Simulation summary

We ran r2SCAN on HSE06 geometries on a Zr atom occupying a Ga lattice site in GaAs (charge 0, spin 1/2, about D2 symmetry, nucleus: Ga with 4 As at 2.44 to 2.46 Å, 4.06 Å from the atom with the most spin, mean of 4 alike) (remark: another electronic state than HSE06's) and found that its integrated spin magnetization in the atom's Voronoi volume is 0.018 electrons.
When the reaction Ru(dmbd)(CO)3* → Ru(CH3C(CH2)C(CH2)CH2)(CO)3* + H* on Al-terminated RuAl(100) precovered with 14.9 Al per nm² (1.61 nm² cell, dmbd: 2,3-dimethylbutadiene) is calculated with harmonic transition-state theory on r2SCAN+rVV10//rev-vdW-DF2 (remark: the same calculation in rev-vdW-DF2 missed its lab check on clean surfaces' barriers; the barrier may be far too high, as the path may not begin at the reactant's lowest pose; the layer is metastable; DFT didn't follow the whole path; may be too fast, as any rise to the separated fragments isn't counted), the log10 of the fraction of gas-phase collisions with the surface that lead to reaction at 300 °C is 0.0.